Crystal & Symmetry & Method & v_t (polycrystal) [km s⁻¹] & Debye temperature from elastic wave velocities [K] \\
\hline
trigonal AlGa₄BP₆ & P3m1 & GGA-PBEsol & 3.844 & 478.5 \\
orthorhombic AlSc₂N₃ & Cmc2₁ & GGA-PBEsol & 4.425 & 642.0 \\